According to r²SCAN+rVV10, Ta(NtBu)(NEt2)3 adsorbed on fluorinated wurtzite ZnO(10-10), with 11.9 F per nm² (coverage 0.50 per nm², intact) (remark: the surface is metastable, as it has a lower form; a bond of the surface opens) has a surface deformation energy of 2.33 eV, an adsorbate distortion energy of 1.88 eV, an interaction energy (E_int) of the distorted fragments, adsorbate and surface of -6.76 eV and an E_ads,nl (nonlocal dispersion part of the adsorption energy) of -1.14 eV.

According to r²SCAN+rVV10, GaEt3 adsorbed on fluorinated monoclinic HfO2(-111), with 18.3 F per nm² (coverage 0.76 per nm², intact) (remark: the surface is metastable, as it has a lower form) has a surface deformation energy of 0.03 eV, an adsorbate distortion energy of 0.04 eV, an interaction energy (E_int) of the distorted fragments, adsorbate and surface of -0.85 eV and an E_ads,nl (nonlocal dispersion part of the adsorption energy) of -0.49 eV.

At the r²SCAN+rVV10 level, AlMe3 on Cl-terminated Ge(100)-(2×1) with one Cl per dimer atom (coverage 0.78 per nm², intact) (remark: at best metastable, as a reacted form is lower in r2SCAN+rVV10) shows a surface deformation energy of 0.02 eV, an adsorbate distortion energy of 0.03 eV, an interaction energy (E_int) of the distorted fragments, adsorbate and surface of -0.45 eV and an E_ads,nl (nonlocal dispersion part of the adsorption energy) of -0.25 eV.

At the r²SCAN+rVV10 level, the TaCl5 adsorption complex on OH-covered amorphous SiO2, with 4.1 OH groups/nm² (coverage 0.69 per nm², intact) (remark: one small patch, and a learned potential made the glass; the surface is metastable, as it has a lower form) shows a surface deformation energy of 0.24 eV, an adsorbate distortion energy of 0.49 eV, an interaction energy (E_int) of the distorted fragments, adsorbate and surface of -1.95 eV, an E_ads,nl (nonlocal dispersion part of the adsorption energy) of -0.33 eV, a ΔZPE_ads of 0.02 eV and a highest normal-mode wavenumber of the adsorbate in the harmonic approximation of 404 1/cm.

At the r²SCAN+rVV10 level, SiCl4 adsorbed on amorphous InGaZnO4 with 6.9 OH per nm² (coverage 0.86 per nm², intact) (remark: one small patch, and a learned potential made the glass; the surface is metastable, as it has a lower form; at best metastable, as a reacted form is lower in r2SCAN+rVV10) shows a surface deformation energy of 2.29 eV, an adsorbate distortion energy of 3.81 eV, an interaction energy (E_int) of the distorted fragments, adsorbate and surface of -7.36 eV, an E_ads,nl (nonlocal dispersion part of the adsorption energy) of -0.64 eV, a ΔZPE_ads of 0.02 eV and a highest normal-mode wavenumber of the adsorbate in the harmonic approximation of 666 1/cm.

According to r²SCAN+rVV10, HfCl4 adsorbed on bare RuAl(110) (coverage 1.00 per nm², intact) (remark: at best metastable, as a reacted form is lower in r2SCAN+rVV10) has a surface deformation energy of 0.81 eV, an adsorbate distortion energy of 2.77 eV, an interaction energy (E_int) of the distorted fragments, adsorbate and surface of -6.17 eV, an E_ads,nl (nonlocal dispersion part of the adsorption energy) of -0.70 eV, a ΔZPE_ads of 0.02 eV and a highest normal-mode wavenumber of the adsorbate in the harmonic approximation of 294 1/cm.

According to r²SCAN+rVV10, acetic acid adsorbed on GaN(0001), with OH on three in four of the top Ga atoms and H2O on the rest (coverage 0.95 per nm², intact) (remark: the slab has an unscreened polarization field; the surface is metastable, as it has a lower form) has a surface deformation energy of 0.31 eV, an adsorbate distortion energy of 0.11 eV, an interaction energy (E_int) of the distorted fragments, adsorbate and surface of -1.28 eV and an E_ads,nl (nonlocal dispersion part of the adsorption energy) of -0.24 eV.

According to r²SCAN+rVV10, the SiCl4 + bare rutile GeO2(110) system (coverage 0.93 per nm², intact) (remark: at best metastable, as a reacted form is lower in r2SCAN+rVV10) has a surface deformation energy of 0.03 eV, an adsorbate distortion energy of 0.02 eV, an interaction energy (E_int) of the distorted fragments, adsorbate and surface of -0.77 eV, an E_ads,nl (nonlocal dispersion part of the adsorption energy) of -0.43 eV, a ΔZPE_ads of 0.02 eV and a highest normal-mode wavenumber of the adsorbate in the harmonic approximation of 637 1/cm.

At the r²SCAN+rVV10 level, HCl adsorbed on bare diamond(100), with symmetric dimers (2×1) (coverage 0.99 per nm², intact) (remark: a lower magnetic state wasn't used; at best metastable, as a reacted form is lower in r2SCAN+rVV10) shows a surface deformation energy of 0.01 eV, an adsorbate distortion energy of 0.02 eV, an interaction energy (E_int) of the distorted fragments, adsorbate and surface of -0.27 eV, an E_ads,nl (nonlocal dispersion part of the adsorption energy) of -0.14 eV, a ΔZPE_ads of 0.02 eV and a highest normal-mode wavenumber of the adsorbate in the harmonic approximation of 2432 1/cm.

According to r²SCAN+rVV10, SiH4 adsorbed on the clean W(110) surface (coverage 0.88 per nm², intact) (remark: partly dissociated, with a bond stretched by over 18%; at best metastable, as a reacted form is lower in r2SCAN+rVV10) has a surface deformation energy of 0.18 eV, an adsorbate distortion energy of 2.65 eV, an interaction energy (E_int) of the distorted fragments, adsorbate and surface of -5.97 eV, an E_ads,nl (nonlocal dispersion part of the adsorption energy) of -0.30 eV, a ΔZPE_ads of -0.02 eV and a highest normal-mode wavenumber of the adsorbate in the harmonic approximation of 2231 1/cm.

At the r²SCAN+rVV10 level, Hf(MeCp)2Me(OMe) adsorbed on bare TiN(100) (coverage 0.56 per nm², intact) shows a surface deformation energy of 0.13 eV, an adsorbate distortion energy of 0.39 eV, an interaction energy (E_int) of the distorted fragments, adsorbate and surface of -1.92 eV and an E_ads,nl (nonlocal dispersion part of the adsorption energy) of -0.95 eV.

According to r²SCAN+rVV10, EtOH adsorbed on Ru(0001), with a quarter layer of O in hcp hollows (2×2) (coverage 0.99 per nm², intact) has a surface deformation energy of 0.05 eV, an adsorbate distortion energy of 0.04 eV, an interaction energy (E_int) of the distorted fragments, adsorbate and surface of -1.32 eV and an E_ads,nl (nonlocal dispersion part of the adsorption energy) of -0.34 eV.

According to r²SCAN+rVV10, SF6 on fluorinated m-ZrO2(-111), surface F density 18.0 × 10¹⁴ cm⁻² (coverage 0.75 per nm², intact) (remark: the surface is metastable, as it has a lower form) has a surface deformation energy of 0.02 eV, an adsorbate distortion energy of 0.01 eV, an interaction energy (E_int) of the distorted fragments, adsorbate and surface of -0.39 eV and an E_ads,nl (nonlocal dispersion part of the adsorption energy) of -0.27 eV.

At the r²SCAN+rVV10 level, SnH4 adsorbed on hydroxylated α-Al2O3(0001), with 15.3 bridging OH per nm² (coverage 0.73 per nm², intact) shows a surface deformation energy of 0.01 eV, an adsorbate distortion energy of 0.02 eV, an interaction energy (E_int) of the distorted fragments, adsorbate and surface of -0.42 eV, an E_ads,nl (nonlocal dispersion part of the adsorption energy) of -0.19 eV, a ΔZPE_ads of 0.04 eV and a highest normal-mode wavenumber of the adsorbate in the harmonic approximation of 1949 1/cm.

According to r²SCAN+rVV10, BCl3 adsorbed on silicon (100)-(2×1) terminated with one Cl per dimer atom (coverage 0.85 per nm², intact) has a surface deformation energy of 0.00 eV, an adsorbate distortion energy of 0.00 eV, an interaction energy (E_int) of the distorted fragments, adsorbate and surface of -0.25 eV, an E_ads,nl (nonlocal dispersion part of the adsorption energy) of -0.18 eV, a ΔZPE_ads of 0.01 eV and a highest normal-mode wavenumber of the adsorbate in the harmonic approximation of 947 1/cm.

According to r²SCAN+rVV10, NH3 on fluorinated bixbyite Y2O3(111) (3.1 bridging F/nm²) (coverage 0.52 per nm², intact) has a surface deformation energy of 0.10 eV, an adsorbate distortion energy of 0.01 eV, an interaction energy (E_int) of the distorted fragments, adsorbate and surface of -1.14 eV, an E_ads,nl (nonlocal dispersion part of the adsorption energy) of -0.11 eV, a ΔZPE_ads of 0.10 eV and a highest normal-mode wavenumber of the adsorbate in the harmonic approximation of 3582 1/cm.

At the r²SCAN+rVV10 level, PhSH adsorbed on amorphous Si2N2O with 1.7 NH2, 3.4 OH and 3.4 NH per nm² (coverage 0.85 per nm², intact) (remark: one small patch, and a learned potential made the glass; the surface is metastable, as it has a lower form) shows a surface deformation energy of 0.05 eV, an adsorbate distortion energy of 0.01 eV, an interaction energy (E_int) of the distorted fragments, adsorbate and surface of -0.81 eV and an E_ads,nl (nonlocal dispersion part of the adsorption energy) of -0.40 eV.

At the r²SCAN+rVV10 level, aniline adsorbed on bare β-Mo2N(001) (coverage 0.69 per nm², intact) (remark: the surface is metastable, as it has a lower form) shows a surface deformation energy of 0.65 eV, an adsorbate distortion energy of 1.84 eV, an interaction energy (E_int) of the distorted fragments, adsorbate and surface of -5.16 eV and an E_ads,nl (nonlocal dispersion part of the adsorption energy) of -0.72 eV.

According to r²SCAN+rVV10, GaEt3 adsorbed on amorphous Si3N4 with 4.3 NH2 and 4.3 NH per nm² (coverage 0.86 per nm², intact) (remark: one small patch, and a learned potential made the glass; the surface is metastable, as it has a lower form) has a surface deformation energy of 0.21 eV, an adsorbate distortion energy of 0.41 eV, an interaction energy (E_int) of the distorted fragments, adsorbate and surface of -1.97 eV and an E_ads,nl (nonlocal dispersion part of the adsorption energy) of -0.56 eV.

At the r²SCAN+rVV10 level, HfF4 adsorbed on the clean Mo(110) surface (coverage 0.89 per nm², intact) shows a surface deformation energy of 0.28 eV, an adsorbate distortion energy of 2.75 eV, an interaction energy (E_int) of the distorted fragments, adsorbate and surface of -5.04 eV, an E_ads,nl (nonlocal dispersion part of the adsorption energy) of -0.44 eV, a ΔZPE_ads of 0.02 eV and a highest normal-mode wavenumber of the adsorbate in the harmonic approximation of 634 1/cm.

At the r²SCAN+rVV10 level, CH3COOH adsorbed on bare Pt(111) (coverage 0.94 per nm², intact) shows a surface deformation energy of 0.05 eV, an adsorbate distortion energy of 0.14 eV, an interaction energy (E_int) of the distorted fragments, adsorbate and surface of -1.06 eV and an E_ads,nl (nonlocal dispersion part of the adsorption energy) of -0.31 eV.

According to r²SCAN+rVV10, EtOH adsorbed on bare Si0.5Ge0.5(100), with buckled dimers (p(2×2)) (coverage 0.82 per nm², intact) (remark: one random arrangement of the alloy) has a surface deformation energy of 0.18 eV, an adsorbate distortion energy of 0.08 eV, an interaction energy (E_int) of the distorted fragments, adsorbate and surface of -1.55 eV and an E_ads,nl (nonlocal dispersion part of the adsorption energy) of -0.24 eV.

At the r²SCAN+rVV10 level, N2 adsorbate on a hydroxylated TiO2(001) anatase surface with a terminal OH coverage of 4.7 per nm² (coverage 0.78 per nm², intact) (remark: the real surface's reconstruction is left out) shows a surface deformation energy of 0.00 eV, an adsorbate distortion energy of 0.00 eV, an interaction energy (E_int) of the distorted fragments, adsorbate and surface of -0.18 eV, an E_ads,nl (nonlocal dispersion part of the adsorption energy) of -0.08 eV, a ΔZPE_ads of 0.02 eV and a highest normal-mode wavenumber of the adsorbate in the harmonic approximation of 2433 1/cm.

At the r²SCAN+rVV10 level, 1,3-cyclohexadiene adsorbed on bare Cu(111) (coverage 1.14 per nm², intact) shows a surface deformation energy of 0.18 eV, an adsorbate distortion energy of 0.67 eV, an interaction energy (E_int) of the distorted fragments, adsorbate and surface of -1.85 eV and an E_ads,nl (nonlocal dispersion part of the adsorption energy) of -0.59 eV.

At the r²SCAN+rVV10 level, atomic O adsorbed on bare GaSb(110) (coverage 0.63 per nm²) shows a surface deformation energy of 0.84 eV, an interaction energy (E_int) of the distorted fragments, adsorbate and surface of -5.54 eV, an E_ads,nl (nonlocal dispersion part of the adsorption energy) of -0.06 eV, a ΔZPE_ads of 0.07 eV and a highest normal-mode wavenumber of the adsorbate in the harmonic approximation of 717 1/cm.

According to r²SCAN+rVV10, ZnEt2 adsorbed on a free monolayer of MoS2 (coverage 0.72 per nm², intact) has a surface deformation energy of 0.00 eV, an adsorbate distortion energy of 0.01 eV, an interaction energy (E_int) of the distorted fragments, adsorbate and surface of -0.52 eV and an E_ads,nl (nonlocal dispersion part of the adsorption energy) of -0.37 eV.

At the r²SCAN+rVV10 level, InCl3 on hydroxyl-covered β-Ga2O3(010), terminal OH density 5.8 nm⁻², bridging OH density 5.8 nm⁻² (coverage 0.73 per nm², intact) shows a surface deformation energy of 1.29 eV, an adsorbate distortion energy of 1.38 eV, an interaction energy (E_int) of the distorted fragments, adsorbate and surface of -5.40 eV, an E_ads,nl (nonlocal dispersion part of the adsorption energy) of -0.54 eV, a ΔZPE_ads of 0.03 eV and a highest normal-mode wavenumber of the adsorbate in the harmonic approximation of 356 1/cm.

At the r²SCAN+rVV10 level, (benzene)(1,3-cyclohexadiene)ruthenium adsorbed on bare monoclinic WO3(001) (coverage 0.92 per nm², intact) (remark: the gap nearly closes, so it's sensitive to the cell and method) shows a surface deformation energy of 0.11 eV, an adsorbate distortion energy of 0.39 eV, an interaction energy (E_int) of the distorted fragments, adsorbate and surface of -1.76 eV and an E_ads,nl (nonlocal dispersion part of the adsorption energy) of -0.61 eV.